| formula | space group | method | result |
|---|---|---|---|
| Ba2SrTe3 | P-3m1, trigonal | HSE06 | computed smallest direct gap 2.868 eV; hole mass (harmonic mean over directions) 0.384 m_e |
| Cu7TlO4 | C2/m, monoclinic | GW (G0W0@PBEsol) | computed smallest direct gap 0.768 eV |